Calculated properties

Formula & Case & Theory & Remark & Result \\
\hline
surface reaction AlI(ads) + H(ads) → Al(ads) + HI(ads) on Mo(321) & - & harmonic transition-state theory on optB88-vdW//rev-vdW-DF2 & the same calculation in rev-vdW-DF2 missed its lab check on barriers; no saddle, and the path may rise further & log₁₀(k_1/s⁻¹), forward step, per site with θ = 1 for each adsorbed reactant, T = 200 °C -9.1; log₁₀(k_1/s⁻¹), forward step, per site with θ = 1 for each adsorbed reactant, T = 300 °C -5.1; log₁₀(k_1/s⁻¹), forward step, per site with θ = 1 for each adsorbed reactant, T = 400 °C -2.3 \\
GB diffusion of self-interstitial Al in CsCl-type RuAl along the symmetric Σ5 (310) boundary with tilt axis [001] & - & DFT-PBEsol & not checked against measurements; the defect's lowest form includes an antisite, and might come apart & E_segr vs the same defect in bulk RuAl (<0 = bound) -4.52 eV \\
bare cubic TaN(100), distorted & C atom (bonded to 3 H and C; one of 2 alike) of intact adsorbed acetylacetone (enol), coverage 0.65 per nm² & RPBE ΔSCF on r2SCAN+rVV10 geometries & not checked against measurements; the thin slab distorts; the surface is metastable, as it has a lower form; the slab is probably too thin, so it may be 0.4 eV off; at best metastable, as a reacted form is lower & core-level C 1s binding-energy shift (relative to C bonded to 3 H and C in gaseous Hacac, 1.49 Å from its heavy neighbour, after adding the adsorbate-free surface's work function) -2.63 eV \\
clean Ru(0001) & N atom (bonded to 2 H and C, and to Ru of the surface) of intact adsorbed MeNH2, 0.99 nm⁻² coverage & r2SCAN ΔSCF on r2SCAN+rVV10 geometries & not checked against measurements & core-level N 1s binding-energy shift (relative to N bonded to 2 H and C in gaseous MeNH2, after adding the adsorbate-free surface's work function) -0.22 eV; initial-state part of the N 1s shift (relative to N bonded to 2 H and C in gaseous MeNH2, after adding the adsorbate-free surface's work function) 3.12 eV; final-state (screening) part of the N 1s shift (relative to N bonded to 2 H and C in gaseous MeNH2, after adding the adsorbate-free surface's work function) -3.34 eV \\